Computed values

Si(110)/SiO₂ interface (model A, ε = -0.1%) with Si hopping via O-Si⁴⁺-O around site 8 (θ(Si-O-Si) = 129°, 153°); PET-MAD (a learned potential); defect formation energy relative to the atom in c-Si: 3.81 eV; reaction energy ΔE for the diffusion step: -0.309 eV